LDA (VWN) run on Ag1 Au1 Sn8 [C222, no. 21] (remark: doubtful: it includes the strain energy of another functional's geometry) finished: energy of mixing from AuSn4 and AgSn4 in the Ccce structure = -0.641 meV/atom